[DFT-r2SCAN] Pt on Zr's site in amorphous Zr41Si11N48, mean over sites (remark: not checked against measurements; a learned potential made the glass): site-substitution energy against elemental bulk Pt and Zr = 2.85 eV
[LAK on r2SCAN geometries] amorphous In-Ga-Zn-O (In:Ga:Zn = 2:3:1), Zn atom (neighbours O at 2.02, 2.06, 2.08 and 2.18 Å; H at 1.69 Å; nearest metal In at 3.21 Å; 1.69 Å from the defect) at an O vacancy holding one H (charge -1; as H on metal; the missing O was bonded to 1 In, 1 Ga and 1 Zn; nearest metals In at 1.8 Å, Zn at 2.1 Å, Ga at 2.3 Å, In at 3.2 Å and In at 3.3 Å) (remark: such values missed their lab check; a learned potential made the glass; it may ionize in a larger cell; metals trap two of the electrons, and in HSE06 such forms are almost never as stable as charge +1; includes a lasting rearrangement of the glass; the sign means little, as η is near 1): ⁶⁷Zn quadrupolar coupling constant C_Q = 18.1 MHz, electric field gradient asymmetry parameter = 0.99
[r2SCAN+rVV10] Si(100)-(2×1), with one Cl on each dimer atom, etch step Cl(g) → Cl (on its neighbour Si), with the surface's Si-Si parted (the first reaction of Cl• near the Si-Si dimer bond of (*O)(*Si)(*SiCl)SiCl; O inserted in one of its back bonds), 1.18 nm² cell (remark: without the halogen atom's spin-orbit coupling): zero-point vibrational energy correction to the reaction energy, separated reactants to product = 0.02 eV
[ωB97M-V/C-PCM//B3LYP-D4] Si–O bond cleavage in Si(OSiH3)F2-OSiH3 (a cluster model of SiO2) by H3PO4 in aqueous solution, extra explicit waters: 6, etchant: 1 M, mechanism: associative, path: alternative to the lowest found (remark: this method missed its lab check): activation free energy at 25 °C (largest rise from the reactants or any earlier minimum) = 88.9 kJ mol⁻¹
[HISS] theta-aluminium oxide, Al monovacancy, on Al bonded to 4 O at 1.77 Å on average, magnetization 3 μB per cell at charge 0 and 2 μB per cell at charge -1 (remark: the spin is unsure; such values missed their lab check): free-to-bound emission linewidth at 0 K (electron capture in charge state 0) = 0.88 eV
[DFT-HSE06] polar orthorhombic hafnium dioxide (Pca2_1), La atom occupying a Hf lattice site, charge 0, spin 1/2, about C1 symmetry, nucleus: O with 1 O at 2.08 Å and 4 Hf at 2.19 to 2.32 Å, 2.08 Å from the atom with the most spin (remark: a lower, rearranged state exists; the electron may be partly the host's own): integrated p spin density inside the atomic PAW sphere = 0.339 electrons
[PBEsol ΔSCF on r2SCAN geometries] hexagonal boron nitride, N-on-B antisite, at the measured lattice, charge +2, atom: B with 3 N at 1.41 to 1.52 Å, 2.5 Å from the defect (remark: such values missed their lab check, which had only other elements; less sure, as charge may have moved towards the hole): B 1s core-level binding energy shift from the defect-free crystal = 2.56 eV
[binary-encounter-Bethe (BEB) theory on G0W0 levels//ωB97X-D3(BJ)] gaseous RuCp2, name: bis(cyclopentadienyl)ruthenium (remark: not checked against measurements): maximum total electron ionization cross section σ_max = 32.2 Å², electron energy E_max at peak ionization cross section = 70 eV
[r2SCAN on HSE06 geometries] monoclinic zirconium oxide (P2_1/c), Tc atom occupying a Zr lattice site, charge +2, spin 1/2, about C1 symmetry, nucleus: Tc with 7 O at 1.81 to 2.34 Å, part of the defect and with the most spin (remark: transition-metal guests' couplings missed their lab check; the orbital term is left out, and may be large): ⁹⁹Tc Fermi contact coupling = -295 MHz, technetium-99 anisotropic hyperfine coupling b (A∥ = a + 2b) = 123 MHz
[optB88-vdW//rev-vdW-DF2] reaction Si2H6* → 2 SiH3* on Ru(10-15) precovered with 2.4 Me-amd per nm², 1.69 nm² cell, Me-amd: N,N'-dimethylacetamidinate (remark: the same calculation in rev-vdW-DF2 missed its lab check on clean surfaces' barriers; the barrier may be far too high, as the path may not begin at the reactant's lowest pose; any barrier to entering the layer is left out; only an estimate, as no saddle converged): transition-state energy referenced to the vapor-phase reactant = -2.94 eV
[PBEsol ΔSCF on r2SCAN+rVV10 geometries] GaN(10-10), with one F on each top Ga and one H on each top N, surface Ga atom (bonded to 3 N, and to O of the adsorbate; 1.6 Å below the adsorbate-free surface's top heavy atom) beside reacted MoO2Cl2 (turned into Cl2FMoO2 (with F from the slab, on F and Ga)), coverage 1.01 per nm² (remark: its lab check passed, but had no case like this; its calibration, in a metal, may not carry over; other products may be lower): Ga 2p3/2 binding energy (referenced to the vacuum level of the adsorbate-free surface, calibrated to one measured line) = 1123.59 eV
[r2SCAN+rVV10] α-cristobalite SiO2(101) with 4.9 single silanols per nm², reaction O-SiCl3* + H2 → O-SiHCl2* + HCl (co-reactant's ligand exchange; following O-H* + SiCl4 → O-SiCl3* + HCl; the grafted Si is bonded to one O of the surface), 1.63 nm² cell: position of the slab's highest filled level on the vacuum scale prior to the reaction step = -8.24 eV, pre-reaction slab LUMO (vs. vacuum) = -1.61 eV, change in the slab's outward dipole per supercell on going from the initial surface to the saddle point = 0.23 e Å
[one-shot HSE06 on r2SCAN+rVV10 orbitals and geometries] slab model of the antipolar orthorhombic Pbca Hf0.5Zr0.5O2 (001) surface (free-standing, 6 cation layers), indexed on a 10.0 × 5.2 × 5.1 Å cell, Hf and Zr in alternate planes, bare, doped with 1 Ti for Hf per 53 Å² cell, dopants in the middle layers (remark: not checked against measurements; the k-mesh can miss a band edge): ionisation energy (mean of both faces) = 7.83 eV, EA (average of both surfaces) = 2.96 eV, calculated band-gap energy (counting any surface states) = 4.87 eV
[r2SCAN+rVV10] amorphous Si3N4 slab bearing 4.3 NH2 and 4.3 NH per square nanometer of surface, loss peak (mostly the scissor of NH2 bonded to Si; the higher in wavenumber of 2 such) in the infrared difference spectrum (after less before, reacting groups only, field normal to the surface, 20 cm-1 line width) of the step N-H* + Hf(NMe2)4 → N-Hf(NMe2)3* + HNMe2, computational cell 1.2 nm² in area (remark: such values missed their lab check in r2SCAN+rVV10; one small patch, and a learned potential made the glass; the product may have lower forms): harmonic wavenumber = 1568 1/cm
[DFT-r2SCAN] niobium mononitride (Fm-3m), pulled along [111] under a steady isostatic pressure of 4 GPa, otherwise free to deform, stress and strain zeroed after pressurization (remark: not checked against measurements; in r2SCAN the structure is unstable, or nearly so, even before it's strained; another distortion may set in much earlier; earlier instabilities weren't tested): ideal tensile strength (first maximum of the true stress) = 106.5 GPa, nominal tensile strain at the stress maximum = 52.5 %
[DFT-r2SCAN] amorphous indium zinc oxide with an atomic In:Zn ratio of 5:1, In atom (bonded to 4 O; to 5 O without the defect; 3.26 Å from the defect) at interstitial H (charge -1; as a hydroxyl; nearest metals In at 2.7 Å, In at 2.7 Å, In at 2.9 Å, In at 3.3 Å and In at 3.3 Å) (remark: such values missed their lab check, which had only other elements; a learned potential made the glass; metals trap two of the electrons, and in HSE06 such forms are almost never as stable as charge +1; includes a lasting rearrangement of the glass): ¹¹⁵In NQCC (C_Q) = -245 MHz, electric field gradient asymmetry parameter = 0.88
[PBE0-D3(BJ) on r2SCAN+rVV10 geometries] amorphous HfAl2O5, reaction Hf-O + H2 → Hf-H + H-O of one molecule with one Hf-O bond, mean over 3 typical bonds (remark: barely checked against measurements; a learned potential made the glass; probably about 0.2 eV too low, to judge by coupled cluster on molecules; the search is unsure in glasses with a metal; at some sites the attacked bond doesn't fully break): energy of the transition state with respect to the separated reactants (free molecule and glass) = 2.23 eV
[rev-vdW-DF2] bare AlN(10-10) surface, band of the Al-N stretch of N bonded to Al and two C (mixed with the symmetric N-C stretch of CH3 bonded to N; one mode per cell) at the reacting site after the step SiMe3(NMe2) → SiMe3* + NMe2*, computational cell 0.9 nm² in area (remark: the product may have lower forms): harmonic wavenumber = 614 1/cm
[BEEF-vdW on rescaled rev-vdW-DF2 geometries] atomic B on the Al/Ru-terminated RuAl(110) surface, 1.3 B atoms/nm², most stable site (remark: the same calculation in rev-vdW-DF2 missed its lab check on pure metals): binding energy of B to the surface with respect to gaseous BH3 minus 3/2 H2 (negative when exothermic) = -1.04 eV
[DD-PBE0 on HSE06 geometries] zinc(II) oxide, Rh atom occupying a Zn lattice site, charge 0, spin 3/2, about C3v symmetry, nucleus: Rh with 4 O at 2.11 to 2.14 Å, part of the defect and with the most spin: N↑ − N↓ in the atom's Voronoi cell = 2.339 electrons
[r2SCAN+rVV10] Re single atom on free-standing 1L h-BN with a four-atom vacancy cluster (one N plus three neighbours) terminated by 6 H, one per rim atom, transition-state structure for through-plane migration across the sheet: deformation energy of the sheet = 1.93 eV
[transition-state theory on rev-vdW-DF2 with r2SCAN+rVV10's prefactor] a single Nb adatom on bare WC(0001), ending in W (remark: the same calculation in r2SCAN+rVV10 missed its lab check on barriers): surface-diffusion hop rate per path, lowest-barrier direction, 25 °C = 880000 s⁻¹, surface-diffusion hop rate per path, lowest-barrier direction, 100 °C = 1.8e+07 s⁻¹, surface-diffusion hop rate per path, lowest-barrier direction, 250 °C = 5.7e+08 s⁻¹, surface-diffusion hop rate per path, lowest-barrier direction, 400 °C = 3.8e+09 s⁻¹
[HSE06 ΔSCF] amorphous InGaZnO4 with an amorphous HfO2 overlayer, O atom (bonded to 3 Hf at 2.05 to 2.19 Å; 5.4 Å from the defect's centre; 4.1 Å into the amorphous HfO2 from the interface) at an O vacancy with added 2 F (charge 0; 0.8 Å into the amorphous HfO2 from the interface) in a stack (remark: atoms' shifts narrowly missed their lab check; one small model of the interface; includes a wider rearrangement of the stack; atoms move off their sites): oxygen 1s binding energy minus its average over the interior of the amorphous HfO2 lacking the defect = -0.53 eV
[DFT-r2SCAN] cubic yttrium(III) oxide, F atom occupying an O lattice site paired with a Si atom occupying an Y lattice site, charge -1, C1 symmetry, local vibrational mode: the 2nd highest of 2, mainly a stretch of O-Si (remark: its lab check passed, but had no case like this): harmonic wavenumber = 722 1/cm, harmonic wavenumber for ²⁸Si → ³⁰Si isotopic substitution at the Si atom of the defect = 716 1/cm, harmonic LVM frequency with one ¹⁶O located 1.72 Å from the defect Si replaced by ¹⁸O = 697 1/cm
[ωB97M-V//ωB97X-D3(BJ)] gas-phase dissociation NbF4(OiPr)⁺ → NbF3(OiPr) + F⁺ (remark: not checked against measurements; the ion is at best metastable): 0 K dissociation energy = 12.63 eV
[DFT-r2SCAN] hexagonal La2O3 (P-3m1), Ge on La's site next to N on O's site, charge 0, at a 4-fold site of O, C1 but nearly Cs symmetry, atom: the defect's N, with 1 Ge, 3 La and 2 O as neighbours: on-site force constant along the stiffest axis (all other atoms fixed) = 26.8 eV/Å², intermediate principal value of the onsite force-constant tensor Φii (all other atoms clamped) = 7.67 eV/Å², on-site force constant along the softest direction (all other atoms fixed) = 5.30 eV/Å²
[HSE06 (relaxed in HSE06)] substitutional F on the O site in amorphous In-Zn-O (In:Zn = 1:5), oxygen position formerly bound to four zinc atoms at 1.96, 1.99, 2.01 and 2.09 Å, Fermi level at the bottom of the conduction band, relative to half a molecule each of F2 and O2 (remark: a learned potential made the glass; not checked against measurements; one site in one model; includes a lasting rearrangement of the glass): formation energy in charge state +1 = -1.76 eV
[PBEsol at r2SCAN's lattice] ordered Hf0.5Zr0.5O2 (Pc), Si atom occupying a Hf lattice site paired with a Si atom occupying a Hf lattice site, polar orthorhombic polymorph, Hf/Zr ordered in alternate (001) layers, net charge 0, local symmetry C1: average distance of 3 O neighbors from the defect's Si having the shorter nearest-O distance, 96-site supercell with one k-point = 1.738 angstrom, mean distance from Si to 3 O neighbours for the defect's Si with the longer distance to its nearest O, 96-site cell, one k-point = 1.751 angstrom
[DFT-r2SCAN] O at an interstitial site in amorphous In-Ga-Zn oxide (In:Ga:Zn = 2:1:2 at. ratio), charge -2, as an oxide ion, with O bonded to Zn at 1.97 Å, In at 2.07 Å, Zn at 2.09 Å, In at 2.13 Å (remark: a learned potential made the glass): highest harmonic LVM wavenumber of the defect in a rigid host = 586 1/cm, QTAIM charge of that O atom = -1.30 e
[B3LYP-D4/C-PCM with no outer waters] aqueous [Ge(C7H5O3)(OH)3(H2O)] complex, trigonal bipyramidal, singlet, ligand bound by 1 carboxyl O, protonated at phenolic O; ligand, in any protonation state: salicylate: Ge–O(carboxyl) distance = 1.898 angstrom, shortest Ge–O(hydroxide) distance = 1.775 angstrom, greatest germanium–oxygen distance to coordinated OH⁻ = 1.781 angstrom, Ge–OH2 bond length = 2.170 angstrom
[DFT-r2SCAN] nitrogen substituting for silicon with added hydrogen close to the interface between Si3N4 and Si(001), Si side of interface 1, d = 2.1 Å (remark: one site in one model; this method missed its lab check): N–H bond length in charge state 0 = 1.015 angstrom, harmonic N-H stretching-mode wavenumber (q = 0) = 3487 1/cm, fundamental N-H stretch frequency (anharmonic), charge state 0 = 3324 1/cm, harmonic N-D stretching-mode wavenumber in the 0 charge state = 2548 1/cm, anharmonic fundamental N–²H stretch wavenumber, charge state 0 = 2461 1/cm
[HSE06 on r2SCAN geometries] cubic SrTiO3 (Pm-3m) with Nb on 12.5% of the Ti sites (2.1×10²¹ cm⁻³), periodic array of neutral dopants, at the undoped r2SCAN lattice, no spin-orbit coupling (remark: this method missed its lab check; forms that distort the whole host were lower): calculated electron-induced band gap change in the pristine host (jellium model, equal carrier density) = 0.125 eV, optical effective mass of the undoped host with the same number of electrons added in a jellium background = 0.715 m_e, unscreened Drude plasma energy with the dopants replaced by jellium at the same free-electron density = 2.01 eV